Computed values

| Formula | Case | Method | Remark | Change in energy on doping of the lowest minority-spin level arising from the splitting of the conduction band edge [eV] | Spectral weight of the lowest component of the split conduction band minimum in the minority-spin channel [%] | Doping-induced conduction-band-edge shift ΔE_c for the second-lowest split component (minority spin) [eV] | Share of the conduction-band-edge spectral weight in its second-lowest split component (minority spin) [%] | Shift on doping of the third-lowest level into which the conduction band edge splits (minority spin) [eV] | Spectral weight of the third-lowest level into which the conduction band edge splits (minority spin) [%] |
|---|---|---|---|---|---|---|---|---|---|
| 4H-SiC (P63mc) doped with indium to 3.0×10²¹ cm⁻³ (6.25% of the silicon sites) | uncharged dopants in a regular array, each on a hexagonal site next to 4 carbon atoms, r2SCAN lattice as before doping, 3m symmetry at the dopant, SOC ignored | LAK on r2SCAN geometries | not checked against measurements; another form is close in energy, and other methods may prefer it; its carriers are neither clearly free nor bound | -0.050 | 23 | 0.122 | 33 | 0.376 | 27 |